r2SCAN on r2SCAN+rVV10 geometries gives the reaction Si-O + HF → Si-F + H-O of one molecule with one Si-O bond in densified amorphous SiO2 (mean over 3 typical bonds) (remark: barely checked against measurements; the glass is a bond-switching model; probably about 0.2 eV too low, to judge by coupled cluster on molecules; at some sites the attacked bond doesn't fully break) an energy of the transition state with respect to the separated reactants (free molecule and glass) of 1.20 eV and a barrier height from the molecule's lowest-energy configuration adjacent to the bond of 0.98 eV.
r2SCAN+rVV10 gives the reaction [C4H9O3P]H* + HfCl4 → [C4H9O3P]HfCl3* + HCl at a full inhibitor layer of butylphosphonic acid (bound by BuPO3H2 + OH* → PC4H10O3* + H2O; 4.7 per nm²) on amorphous Ta<sub>2</sub>O<sub>5</sub> with 4.7×10¹⁴ OH/cm² (1.27 nm² periodic slab model) (remark: not checked against measurements; one patch of a glass that a learned potential made; the slab has a lower form) an apparent activation energy relative to the separated reactants of 0.33 eV, an energy barrier with respect to the adsorbed state of 0.83 eV and an E(separated products) − E(separated reactants) of -0.12 eV.
optB88-vdW//r2SCAN+rVV10 gives the reaction O-H* + MoO2Cl2 → O-MoO2Cl* + HCl at a full inhibitor layer of aniline (bound by aniline + OH* → C6H6N* + H2O; 4.2 per nm²) on amorphous HfO<sub>2</sub> with 6.7×10¹⁴ OH/cm² (1.19 nm² periodic slab model) (remark: not checked against measurements; an unconfirmed saddle; one patch of a glass that a learned potential made) an apparent activation energy relative to the separated reactants of 0.08 eV, an energy barrier with respect to the adsorbed state of 0.66 eV and an E<sub>TS</sub>(inhibited) − E<sub>TS</sub>(uninhibited), each at its best site of 1.05 eV.
optB88-vdW//r2SCAN+rVV10 predicts that the reaction [C3H7O]* + Ru(EtCp)2 → EtCp* + [C3H7O]Ru(EtCp) (Ru(EtCp)2 = bis(ethylcyclopentadienyl)ruthenium) at a full inhibitor layer of isopropanol (bound by iPrOH → C3H7O* + ½ H2; 3.8 per nm²) on clean ruthenium (0001) surface (1.57 nm² periodic slab model) (remark: not checked against measurements; from a constrained structure, not a true saddle; the products lie above the transition state; the top may be a constrained point on the way into the layer) has an apparent activation energy relative to the separated reactants of 1.53 eV.
HSE06-D3(BJ)//r2SCAN+rVV10 predicts that the reaction [C11H19O2]* + MoCl5 → Cl* + [C11H19O2]MoCl4 at a full inhibitor layer of 2,2,6,6-tetramethyl-3,5-heptanedione (enol) (bound by Hthd + NH2* → C11H19O2* + NH3; 1.7 per nm²) on a-Si<sub>3</sub>N<sub>4</sub> with 4.3 NH<sub>2</sub>/nm² and 4.3 NH/nm² (1.16 nm² periodic slab model) (remark: not checked against measurements; a structure isn't fully relaxed; from a constrained structure, not a true saddle; its edge-sharing tetrahedra may be unusually reactive; one patch of a glass that a learned potential made; the slab has a lower form) has an apparent activation energy relative to the separated reactants of 4.56 eV.
RPBE//r2SCAN+rVV10 predicts that the reaction C5H7O2* + H2O → Hacac + OH* at a full inhibitor layer of acetylacetone (enol) (bound by Hacac → C5H7O2* + ½ H2; 2.7 per nm²) on clean copper (111) surface (1.48 nm² periodic slab model) (remark: r2SCAN+rVV10 missed its lab check on layers' densities and losses; from a constrained structure, not a true saddle) has an apparent activation energy relative to the separated reactants of 0.28 eV.
rev-vdW-DF2//r2SCAN+rVV10 gives the reaction [C2H3O2]* + Hf(NMe2)4 → NMe2* + [C2H3O2]Hf(NMe2)3* (Hf(NMe2)4 = tetrakis(dimethylamido)hafnium) at a full inhibitor layer of acetic acid (bound by AcOH + OH* → C2H3O2* + H2O; 3.8 per nm²) on native-oxide model for ruthenium consisting of a disordered RuO<sub>2</sub> layer on Ru(0001) with 3.8 OH per square nanometre (1.57 nm² periodic slab model) (remark: not checked against measurements; from a constrained structure, not a true saddle; its electronic state is in doubt; one patch of a glass that a learned potential made; other bonds change too) an apparent activation energy relative to the separated reactants of -0.90 eV.
optB88-vdW//r2SCAN+rVV10 gives the reaction Hf(NMe2)4 → C8H23HfN4* + H* (by C-H scission; Hf(NMe2)4 = tetrakis(dimethylamido)hafnium) at a full inhibitor layer of trimethoxy(propyl)silane (bound by Si(nPr)(OMe)3 → SiC5H13O2* + CH2O* + ½ H2; 2.0 per nm²), less one molecule per cell, on bare Mo(110) (1.54 nm² cell) (remark: not checked against measurements) an apparent activation energy relative to the separated reactants of -0.52 eV, an energy barrier with respect to the adsorbed state of 0.37 eV, an E<sub>TS</sub>(inhibited) − E<sub>TS</sub>(uninhibited), each at its best site of 2.26 eV and an energy of the adsorbed products relative to the separated reactants of -1.58 eV.
rev-vdW-DF2//r2SCAN+rVV10 gives the reaction [C5H7O2]* + Ru(EtCp)(dmpd) → dmpd* + [C5H7O2]Ru(EtCp)* (Ru(EtCp)(dmpd) = (2,4-dimethylpentadienyl)(ethylcyclopentadienyl)ruthenium) at a full inhibitor layer of acetylacetone (enol) (bound by Hacac → C5H7O2* + ½ H2; 3.4 per nm²) on TiN (100), bare (1.78 nm² periodic slab model) (remark: not checked against measurements; from a constrained structure, not a true saddle) an apparent activation energy relative to the separated reactants of 6.26 eV.
optB88-vdW//r2SCAN+rVV10 predicts that the reaction [C5H7O2]* + HfCl4 → Cl* + [C5H7O2]HfCl3* at a full inhibitor layer of acetylacetone (enol) (bound by Hacac → C5H7O2* + ½ H2; 2.7 per nm²), less one molecule per cell, on bare Co(0001) (1.47 nm² cell) (remark: not checked against measurements; a higher saddle may lie on the way; from a constrained structure, not a true saddle) has an apparent activation energy relative to the separated reactants of -2.21 eV and an energy barrier with respect to the adsorbed state of -0.18 eV.
PBE0-D3(BJ) on r2SCAN+rVV10 geometries gives the reaction Si-O + H2O → Si-OH + H-O of one molecule with one Si-O bond in non-crystalline ZrSiO<sub>4</sub> (search over bonds of this kind, lowest result) (remark: barely checked against measurements; a learned potential made the glass; probably about 0.2 eV too low, to judge by coupled cluster on molecules; the search is unsure in glasses with a metal) an energy of the transition state with respect to the separated reactants (free molecule and glass) of 0.03 eV.
r2SCAN on r2SCAN+rVV10 geometries predicts that the reaction Si-C + CH3OH → Si-OCH3 + H-C of one molecule with one Si-C bond in non-crystalline SiCN hydrogenated to 39 at.% H (cell formula Si<sub>36</sub>N<sub>22</sub>C<sub>28</sub>H<sub>54</sub>) (for one 1.96 Å Si–C bond selected for low transition-state energy, attacked Si coordinated by 1 N and 3 C, leaving C by 1 H and 3 Si, at 102°, 111° and 121° to the breaking bond) (remark: barely checked against measurements; the glass is a bond-switching model; probably about 0.2 eV too low, to judge by coupled cluster on molecules) has an energy of the transition state with respect to the separated reactants (free molecule and glass) of 1.07 eV and a barrier height from the molecule's lowest-energy configuration adjacent to the bond of 0.97 eV.
rev-vdW-DF2 on r2SCAN+rVV10 geometries gives the reaction Si-O + NH3 → Si-NH2 + H-O of one molecule with one Si-O bond in amorphous MgSiO3 (at one 1.61 Å bond picked as typical, with the attacked Si bonded to 4 O, and the leaving O to 1 Si and 3 Mg at angles of 82°, 99° and 113° to the bond) (remark: barely checked against measurements; a learned potential made the glass; other bonds change too; probably about 0.2 eV too low, to judge by coupled cluster on molecules; the search is unsure in glasses with a metal; the attacked bond doesn't fully break) an energy of the transition state with respect to the separated reactants (free molecule and glass) of 2.51 eV.
rev-vdW-DF2//r2SCAN+rVV10 gives the reaction MoO2Cl2 → MoO2Cl* + Cl* on hydroxylated monoclinic ZrO2(-111), with 4.5 bridging OH per nm² (1.33 nm² cell) (remark: r2SCAN+rVV10 missed its lab check on barriers; other bonds change too) an apparent activation energy relative to the separated reactants of -1.70 eV.
r2SCAN on r2SCAN+rVV10 geometries gives the reaction Si-O + HF → Si-F + H-O of one molecule with one Si-O bond in porous organosilicate glass (SiCOH) with two methyl groups to three Si (modelled as Si27C18O45H54) (lowest found in a search over such bonds) (remark: barely checked against measurements; the glass is a bond-switching model; probably about 0.2 eV too low, to judge by coupled cluster on molecules) an energy of the transition state with respect to the separated reactants (free molecule and glass) of 0.74 eV.
r2SCAN on r2SCAN+rVV10 geometries predicts that the reaction Si-O + H2O → Si-OH + H-O of one molecule with one Si-O bond in methylated silica glass (SiCOH) with three Si atoms per methyl group (simulation cell Si<sub>30</sub>C<sub>10</sub>O<sub>55</sub>H<sub>30</sub>) (single reaction site picked for a low TS: breaking bond 1.62 Å, first shell of attacked Si 4 O, first shell of leaving O 2 Si, angle at leaving atom 122°) (remark: barely checked against measurements; the glass is a bond-switching model; probably about 0.2 eV too low, to judge by coupled cluster on molecules) has an energy of the transition state with respect to the separated reactants (free molecule and glass) of 0.69 eV and a barrier height from the molecule's lowest-energy configuration adjacent to the bond of 0.97 eV.
optB88-vdW//r2SCAN+rVV10 predicts that the reaction Ru(EtCp)2 → C14H17Ru* + H* (by C-H scission, and then H2O leaves to the gas; Ru(EtCp)2 = bis(ethylcyclopentadienyl)ruthenium) at a full inhibitor layer of acetylacetone (enol) (bound by Hacac + OH* → C5H7O2* + H2O; 2.8 per nm²), less one molecule per cell, on Cu<sub>2</sub>O(100) with 5.6×10¹⁴ cm⁻² bridging OH (copper native oxide model) (1.43 nm² periodic slab model) (remark: not checked against measurements) has an apparent activation energy relative to the separated reactants of 0.44 eV, an energy barrier with respect to the adsorbed state of 1.55 eV, an E<sub>TS</sub>(inhibited) − E<sub>TS</sub>(uninhibited), each at its best site of -0.05 eV, an energy of the adsorbed products relative to the separated reactants of -0.49 eV and an E(separated products) − E(separated reactants) of -0.21 eV.
HSE06-D3(BJ)//r2SCAN+rVV10 gives the reaction Mo(cht)(CO)3 → Mo(cht)(CO)2* + CO (Mo(cht)(CO)3 = tricarbonyl(cycloheptatriene)molybdenum) at a full inhibitor layer of butylphosphonic acid (bound by BuPO3H2 + OH* → PC4H10O3* + H2O; 5.4 per nm²) on amorphous Al<sub>2</sub>O<sub>3</sub> with 7.2×10¹⁴ OH/cm² (1.11 nm² periodic slab model) (remark: not checked against measurements; from a constrained structure, not a true saddle; one patch of a glass that a learned potential made; the reference layer relaxed to a lower form; the slab has a lower form) an apparent activation energy relative to the separated reactants of 13.11 eV, an energy barrier with respect to the adsorbed state of 13.82 eV and an E<sub>TS</sub>(inhibited) − E<sub>TS</sub>(uninhibited), each at its best site of 12.84 eV.
r2SCAN+rVV10 gives the reaction MoCl5 → MoCl4* + Cl* at a full inhibitor layer of acetylacetone (enol) (bound by Hacac + OH* → C5H7O2* + H2O; 2.8 per nm²), less one molecule per cell, on wurtzite CoO(0001) with 5.7 bridging OH per nm² (a model of cobalt's native oxide) (1.40 nm² cell) (remark: not checked against measurements) an apparent activation energy relative to the separated reactants of -3.42 eV, an energy barrier with respect to the adsorbed state of 1.16 eV and an E<sub>TS</sub>(inhibited) − E<sub>TS</sub>(uninhibited), each at its best site of 0.66 eV.
optB88-vdW//r2SCAN+rVV10 predicts that the reaction Mo(CO)6 → Mo(CO)5* + CO* at a full inhibitor layer of methanethiol (bound by MeSH → CH3S* + ½ H2; 8.1 per nm²) on bare W(110) (1.48 nm² cell) (remark: not checked against measurements; a higher saddle may lie on the way; other bonds change too; the inhibitors move aside, over an unknown barrier; the top may be a constrained point on the way into the layer) has an apparent activation energy relative to the separated reactants of 2.74 eV and an E<sub>TS</sub>(inhibited) − E<sub>TS</sub>(uninhibited), each at its best site of 7.24 eV.
rev-vdW-DF2 on r2SCAN+rVV10 geometries predicts that the reaction Al-N + H2 → Al-H + H-N of one molecule with one Al-N bond in non-crystalline AlN (mean value for 2 representative bonds) (remark: barely checked against measurements; a learned potential made the glass; probably about 0.2 eV too low, to judge by coupled cluster on molecules; the search is unsure in glasses with a metal; many such bonds gave no path; the molecule may have easier ways to react; at some sites the attacked bond doesn't fully break) has an energy of the transition state with respect to the separated reactants (free molecule and glass) of 2.47 eV.
rev-vdW-DF2 on r2SCAN+rVV10 geometries gives the reaction Si-O + H2O → Si-OH + H-O of one molecule with one Si-O bond in amorphous HfSiO4 (at one 1.62 Å bond picked as typical, with the attacked Si bonded to 4 O, and the leaving O to 2 Si at an angle of 133° to the bond) (remark: barely checked against measurements; a learned potential made the glass; probably about 0.2 eV too low, to judge by coupled cluster on molecules; the search is unsure in glasses with a metal) an energy of the transition state with respect to the separated reactants (free molecule and glass) of 1.38 eV and a barrier height from the molecule's lowest-energy configuration adjacent to the bond of 1.71 eV.
HSE06-D3(BJ)//r2SCAN+rVV10 gives the reaction O-[C3H9Si]* + MoO2Cl2 → O-MoOCl2(O[C3H9Si])* at a full inhibitor layer of (dimethylamino)trimethylsilane (bound by SiMe3(NMe2) + H* → SiC3H9* + C2H7N; 3.4 per nm²) on dimerized Si(100)-(2×1) slab bearing one OH per dimer along one side of the row and one H per dimer along the other (1.18 nm² periodic slab model) (remark: not checked against measurements) an apparent activation energy relative to the separated reactants of 2.23 eV, an energy barrier with respect to the adsorbed state of 2.65 eV and an energy of the adsorbed products relative to the separated reactants of 0.48 eV.